When V_O near the interface of amorphous Al2O3 deposited on monolayer WSe2 (interface 1, depth 5.8 Å into a-Al2O3, 4 aluminum neighbors) is calculated with HSE06+D3(BJ) (remark: one site in one model; one charge is only metastable; the glass itself may hold the carrier; an unsure charge correction; a lower structure may be missing; this method missed its lab check; includes rebonding), the vertical charge transition level (+1 → +2, at the charge-+1 geometry) above the valence band edge of monolayer WSe2 is -0.11 eV, the E(q = +2, geometry of q = +1) − E(q = +2, relaxed geometry) is 2.80 eV and the mass-weighted displacement ΔQ between charge states +2 and +1 is 8.9 amu^½ Å.
When the reaction Cu(cyclo[CCH2CH2CHCHCH2CH2CH])* → Cu* + cyclo[CCH2CH2CHCHCH2CH2CH]* on Al/Cu-terminated θ-CuAl2(101) is calculated with rev-vdW-DF2 (remark: the saddle has no imaginary mode on a rigid slab; the saddle is mainly another motion than the bond's breaking), the Cu-C bond length in the transition state (breaking bond) is 2.11 angstrom, the net adsorbate charge at the transition state from Bader analysis is -0.89 e and the ΔZPE‡ (forward) is 0.00 eV.
When an H atom (of a hydroxyl; nearest O at 0.982 and 1.86 Å; its O has Ga at 1.88 Å (which has 4 O), Ga at 1.96 Å (5 O)) at interstitial H (charge +1; as a hydroxyl; nearest metals Ga at 2.5 Å, Ga at 2.5 Å, Ga at 2.7 Å, Ga at 2.9 Å and Ga at 3.1 Å) in am-Ga2O3 is calculated with r²SCAN (remark: such values missed their lab check, which had only other elements; a learned potential made the glass), the C_Q (e²qQ/h) of ²H is 0.238 MHz and the quadrupolar asymmetry is 0.12.
We ran DD-PBE0 on HSE06 geometries on Co on Hf's site in HfSiO4 (I41/amd) (charge -1, spin 2, about C2v symmetry, nucleus: Si with 4 O at 1.61 to 1.62 Å, 2.79 Å from the atom with the most spin) (remark: the isotropic part lacks core polarization) and found that its A_iso(²⁹Si) is 2.90 MHz and its b(²⁹Si) (A∥ = a + 2b) is -0.57 MHz.
We ran harmonic transition-state theory on optB88-vdW//rev-vdW-DF2 on the reaction Ir(cyclo[C(CHCH3)CHCHCHCH])(CO)2* → Ir(CO)2* + cyclo[C(CHCH3)CHCHCHCH]* on Ir(111) (remark: the same calculation in rev-vdW-DF2 missed its lab check on barriers; an adsorbate's ring lies on the surface, and has nearly left its metal) and found that its log10 k_f(200 °C) in s⁻¹ is 6.5, its log10 k_f(300 °C) in s⁻¹ is 7.7 and its log10 k_f(400 °C) in s⁻¹ is 8.5.
When an O atom (neighbours Zn at 1.82 Å (which has 3 O), In at 2.07 Å (6 O), In at 2.12 Å (5 O)) in amorphous InGaZnO4 of low density (4.75 g/cm³) (defect-free, quenched sample 7, 1 eV broadening, energy scale calibrated to ZnO's measured peak) is calculated with LAK with a full core hole on r2SCAN geometries (remark: not checked against measurements; a learned potential made the glass), the O K-edge absorption intensity at the top of peak 1 of 3 (as a cross section) is 0.76 Mb, the peak absorption cross section at the oxygen K edge (2nd peak out of 3) is 0.58 Mb and the O K-edge absorption cross section at the 3rd of 3 peaks is 0.59 Mb.
When substitutional Ti on the Hf site complexed with an O vacancy in monoclinic hafnium(IV) oxide (P2_1/c, monoclinic) (charge-state-specific ground-state geometry) is calculated with DD-r2SCAN (remark: not checked against measurements), the relaxation volume of the defect with charge 0 is -3.2 Å3.
When the symmetric tilt grain boundary in hcp Re with tilt axis [1-100] and grain boundary plane (11-27) is calculated with LAK + Landauer transport (remark: the same calculation in r2SCAN missed its lab check; may depend on the cell's size), the areal resistance is 1.10 fΩ m², the electron reflection coefficient R (mean) is 59.9 % and the Landauer conductance divided by cross-sectional area is 0.5472 ×10¹⁵ S/m².
When a single Fe impurity in carbon-doped silicon oxide (SiCOH) with 25% CH2 bridging (q = 0 e, averaged over the simulation cells) is calculated with PBEsol on r2SCAN geometries (remark: not checked against measurements; the glass is a bond-switching model; a lower path may be missing), the diffusion barrier for 10 Å of travel starting at the global-minimum site is 2.01 eV.
When the reaction C2H5* + H* → C2H6(g) (recombinative desorption) at two top atoms that face each other across a trough (In-C2H5 and N-H) on InN (10-10) surface, otherwise clean (in-plane supercell area 1.61 nm²) is calculated with rev-vdW-DF2//r2SCAN+rVV10 (remark: not checked against measurements), the energy change of reaction, final state = separated products is 1.05 eV, the ΔE(ads. products), pre-desorption reaction energy is 0.77 eV and the product desorption energy is 0.28 eV.
We ran r2SCAN+rVV10 on a gain peak (mostly the antisymmetric deformation of CH3 bonded to O) in the infrared difference spectrum (after less before, reacting groups only, field normal to the surface, 20 cm-1 line width) of the step O-H* + O-Hf(OMe)3* → (O)2Hf(OMe)2* + MeOH (earlier: Hf(OMe)4 monomer binds at O-H and loses OMe as MeOH) on amorphous SiO2 slab bearing 4.1 OH per square nanometer of surface (1.5 nm² per periodic cell) (remark: not checked against measurements; one small patch, and a learned potential made the glass; the product may have lower forms) and found that its IR intensity gained per cell (single-line equivalent at equal height) is 4.4 km/mol.
We ran r²SCAN on Ti-for-W substitution at the CSL interface of tetragonal WSi2(110) and TiN(111) (N-terminated) (one solute per 0.71 nm² of interface, lattice-matched at 4:9 surface cells with a 0.2° twist, mismatch strain of 1.2% and 0.4% taken up by TiN) (remark: not checked against measurements; an idealized interface, with no sites tried inside the TiN; the fracture surfaces are metastable) and found that its ΔE_seg (substitutional site in bulk WSi2 → TiN fracture surface, < 0 if bound) is -3.89 eV.
We ran RPBE on r2SCAN geometries on substitutional Cr on the Si site in hexagonal tantalum disilicide (P6_222, hexagonal) (Δμ_i ≤ 0 and vacancy E_f ≥ 0 as the only bounds on the rich limits, no limits from other compounds) (remark: not checked against measurements) and found that its Cr impurity formation energy in the Ta-rich limit, referenced to bulk Cr is 0.87 eV and its Cr impurity formation energy in the Si-rich limit, referenced to bulk Cr is 1.54 eV.
When cleavage along a (0001) plane doped with Nb at Ru sites in hexagonal elemental ruthenium (P6_3/mmc, hexagonal) (3.95 Nb atoms/nm² (1 per 4 primitive surface cells), charge-neutral supercell, cleaved between atomic layers 2.13 Å apart) is calculated with r2SCAN+rVV10 on r2SCAN geometries (remark: the same calculation in r2SCAN missed its lab check), the change in relaxed work of separation per Nb atom (bulk-to-surface segregation energy, negative if embrittling) is -0.22 eV and the relative change in relaxed work of separation with respect to the pure crystal is -2.1 %.
When an interface-adjacent O vacancy for o-Hf0.5Zr0.5O2(100) on a-Al2O3 (5.9 Å from interface 1 on the o-Hf0.5Zr0.5O2 side, site with 1 Hf and 2 Zr neighbours) is calculated with HSE06 (remark: one site in one model; a metastable level; the defect moves or rebonds away from this site; this method missed its lab check; includes rebonding), the unrelaxed +1 → +2 transition level above the valence band of orthorhombic Hf0.5Zr0.5O2 is 2.55 eV and the mass-weighted displacement ΔQ between charge states +2 and +1 is 13.5 amu^½ Å.
We ran r²SCAN on polar orthorhombic (Pca21) ZrO2 with Na on 6.25% of the cation sites and compensating vacancies on 4.69% of the O sites (stress-free, one quasi-random Zr30Na2O61 cell, single domain, axis 1 the long one and 3 along the polarization as counted from fluorite) (remark: not checked against measurements) and found that its piezoelectric stress coefficient e33 is -0.63 C/m², its piezoelectric stress coefficient e31 is -0.86 C/m², its piezoelectric stress coefficient e32 is -1.42 C/m², its piezoelectric stress coefficient e15 is 0.00 C/m² and its piezoelectric stress coefficient e24 is 0.60 C/m².
We ran transition-state theory on HSE06-D3(BJ)//r2SCAN+rVV10 with a ωB97M-V cluster correction on the reaction O-H* + Ta(NMe2)5 → O-Ta(NMe2)4* + HNMe2 (first ligand exchange) on OH/H-terminated Si(100)-(2×1) (one of each per dimer, all OH on the same side of the dimer row) (A_cell = 1.18 nm²) (remark: r2SCAN+rVV10 missed its lab check on barriers) and found that its log10 k for the surface reaction of the adsorbed reactant (k in s⁻¹, 100 °C) is 11.6, its log10 k for the surface reaction of the adsorbed reactant (k in s⁻¹, 200 °C) is 11.7, its log10 k for the surface reaction of the adsorbed reactant (k in s⁻¹, 300 °C) is 11.8 and its log10 k for the surface reaction of the adsorbed reactant (k in s⁻¹, 400 °C) is 11.8.
We ran HSE06 on V_Si near the SiO2/Si0.25Ge0.75(001) interface (Si0.25Ge0.75 strain-relaxed) (0.2 Å deep in the a-SiO2 layer measured from interface 1, bonded to 2 O and 2 Si) (remark: one site in one model; a metastable level; the defect moves or rebonds away from this site; includes a wider rearrangement of the stack; not converged with the cell's size; this method missed its lab check) and found that its vertical trap level above E_V of Si0.25Ge0.75, charge state -1 → -2 is 0.82 eV, its E(q = -2, geometry of q = -1) − E(q = -2, relaxed geometry) is 0.26 eV, its vertical trap level above E_V of Si0.25Ge0.75, charge state -2 → -1 is 0.37 eV, its E(q = -1, geometry of q = -2) − E(q = -1, relaxed geometry) is 0.18 eV and its mass-weighted displacement ΔQ between charge states -1 and -2 is 3.0 amu^½ Å.
When Co at an interstitial site in wurtzite aluminium nitride (charge state -1) is calculated with HSE06 (remark: from a small supercell, whose images affect the defect strongly), the Co–N distance to the 3 nearest N neighbors is 1.95 angstrom, the Co–N bond-stretching force constant (3 nearest N neighbours) is 9.0 eV/Å², the Co–Al distance to the 3 nearest Al neighbors is 2.12 angstrom, the Co–Al bond-stretching force constant (3 nearest Al neighbours) is 10.4 eV/Å², the d(Co–Al) for the 4th–6th nearest Al atoms is 2.36 angstrom and the bond-stretching force constant k between Co and its 4th through 6th closest Al atoms is 3.5 eV/Å².
We ran optB88-vdW//rev-vdW-DF2 on the reaction CHCHCCHCH* → CHCHCCHC* + H* on Rh(100) (remark: the same calculation in rev-vdW-DF2 missed its lab check) and found that its activation barrier relative to the adsorbed reactant is 1.07 eV.
When Tb-doped tetragonal (P42/nmc) Hf0.5Zr0.5O2 with Tb on 18.8% of cation sites and compensating vacancies on 4.69% of O sites (relaxed lattice parameters and positions (zero stress), one Hf13Zr13Tb6O61 SQS, no configurational averaging) is calculated with LDA (remark: not checked against measurements; the tetragonal cell is distorted, and is tetragonal only on average; nearer to cubic than to tetragonal), the shortest lattice parameter of the pseudocubic cell is 5.082 angstrom, the middle pseudocubic lattice parameter is 5.089 angstrom and the max(a_pc, b_pc, c_pc) is 5.090 angstrom.
We ran rev-vdW-DF2 on an adatom of F on free-standing monolayer 2H-WTe2 (remark: a carrier spreads over the cell; its spin or shape changed in this method; not checked against measurements) and found that its binding energy of the free neutral atom to the sheet (positive if bound) is 2.61 eV.
When gaseous Cu(nacnac)(OH2) (name: aqua(N,N'-dimethyl-2,4-pentanediiminato)copper) is calculated with ωB97M-V//ωB97X-D3(BJ) (remark: not checked against measurements; a structure keeps a stray imaginary mode), the adiabatic ionisation potential (AIP) is 6.06 eV.
We ran r2SCAN on HSE06 geometries on substitutional B on the C site complexed with substitutional Mg on the Si site in 4H-carborundum (P6_3mc, hexagonal) (4H polytype, charge -2, spin 1/2, on the quasi-cubic site of C and the quasi-cubic site of Si, about C3v symmetry, nucleus: C with 4 Si at 1.86 to 1.92 Å, 2.95 Å from the atom with the most spin, mean of 3 alike) and found that its site spin magnetisation (Voronoi-cell integration) is 0.041 electrons.